Simulation summary

ScRuSi (P-62m) was studied in DFT-PBEsol, where its density of electronic states g(E) within roughly 0.4 eV on either side of the Fermi level equals 0.312 states/eV per atom.